## PbK2P4O12 in I-4
DFT (r2SCAN) results
maximum Pockels coefficient r_max: 4.36 pm/V
max. electro-optic FOM (n³r): 18.3 pm/V
highest n³r normalized by the relative permittivity in the field direction: 1.65 pm/V

## barium hexafluorophosphate in P-4m2
r²SCAN and r²SCAN+rVV10 results
maximum Pockels coefficient r_max: 2.47 pm/V
max. electro-optic FOM (n³r): 6.13 pm/V
highest n³r normalized by the relative permittivity in the field direction: 1.50 pm/V

## MgIn2Te4 in I-4
r²SCAN and r²SCAN+rVV10 results
maximum Pockels coefficient r_max: 6.59 pm/V
max. electro-optic FOM (n³r): 136 pm/V
highest n³r normalized by the relative permittivity in the field direction: 13.2 pm/V

## ordered Ge0.3125Si0.6875 in P1
DFT (r2SCAN) results
maximum Pockels coefficient r_max: 0.05 pm/V
max. electro-optic FOM (n³r): 2.03 pm/V
highest n³r normalized by the relative permittivity in the field direction: 0.16 pm/V